Calculated properties

AlGaCuPt (F-43m); RPA@r²SCAN; ΔE_f -0.50 eV/atom
Pt5V (P4/mmm); optB86b-vdW (remark: doubtful: it includes the strain energy of another functional's geometry); ΔE_f -0.27 eV/atom
TaAl2C2 (C2/c); DFT-PBEsol; ΔE_f 0.03 eV/atom
SnSi2O6 (C222), C222 order with 33% unlike pairs; DFT (LDA) (remark: doubtful: it includes the strain energy of another functional's geometry); ΔE_f -2.40 eV/atom
VW3S6Te2 (Imm2); r²SCAN-L (remark: doubtful: it includes the strain energy of another functional's geometry); ΔE_f -0.70 eV/atom
Y3PdNiCuSi3 (P-6); DFT-PBEsol; ΔE_f -0.77 eV/atom
Pd6NiAl (P4/mmm); DFT-r2SCAN; ΔE_f -0.28 eV/atom
PdNa2Br6 (R-3); rev-vdW-DF2; ΔE_f -1.08 eV/atom